DFT results

[SevenNet-0+D3(BJ) (machine-learned potential)] Sb2STe2 (P2/m) (remark: without LO-TO splitting): top zone-centre optical mode = 222 cm⁻¹
[r2SCAN] LuLiSSe (C2/m) (remark: doubtful): reciprocal of the direction-averaged inverse hole effective mass = 0.507 m_0
[WC] PdPt2Sb2 (R-3m), -2% uniaxial strain along [11-20]: theoretical energy gap = 0.00 eV
[r2SCAN] Mn6InGa3Al2 (Cm): V/N = 14.3 Å3/atom